First-principles data

MACE-MPA-0 (machine-learned potential) gives orthorhombic lanthanum indate (space group Pnma, No. 62) (uniaxial strain ∥ [010]: -1.5%) a strain energy per atom of 1.365 meV atom⁻¹ and a uniaxial tensile stress (negative in compression) of -2.058 GPa.
DFT (r2SCAN) gives Ag2Se (space group Fm-3m) a compression modulus of 65 GPa.
DFT (PBEsol) gives HfZrN2 (space group P4mm, No. 99) (+2% (001) biaxial strain) a strain perpendicular to the (001) plane of -0.839 %.
DFT (PBEsol) predicts that PtNi3Si4 (space group Pm) has a volume of 12.6 Å³/atom.
DFT (PBEsol) predicts that LiMnAs (space group P4/nmm, No. 129) (uniaxial strain ∥ [110]: +2%) has an average Poisson strain of -0.288 %.
DFT (r2SCAN) predicts that Pb3Si3N8 (space group Pm, No. 6) has a me* of 0.24 m₀.
WC gives TiMoN (space group I-4m2, No. 119) (+1.6% (001) biaxial strain) a density of states within about 0.2 eV of the Fermi energy of 0.571 states/eV per atom.
DFT (PBE) predicts that AuFeV2O7 (space group C2, No. 5) (+1.5% (001) biaxial strain) has a largest on-site spin moment of 3.926 Bohr magnetons, a strain energy per atom of 1.638 meV atom⁻¹ and an average in-plane stress (tensile positive) of 1.524 GPa.
r²SCAN+D3(BJ) gives In2SbBi (space group P4mm) a calculated energy gap of 0.00 eV.
RPBE gives Mo2RhPt (space group Pmm2, No. 25) (-0.8% (100) biaxial strain) a density of states within about 0.2 eV of the Fermi energy of 0.836 states/eV per atom.
MACE-MPA-0 (machine-learned potential) predicts that HfPbSi2O8 (space group I-4m2, No. 119) (remark: without LO-TO splitting) has a maximum zone-center phonon frequency (no LO-TO splitting) of 918 cm-1.
When unstrained BaO (Fm-3m) is measured, the band gap is 4.2 eV (single crystal). hybrid DFT (HSE06) gives barium oxide (BaO) (space group P4/nmm, No. 129) (cell parameters taken from PbO) a calculated energy gap of 3.60 eV.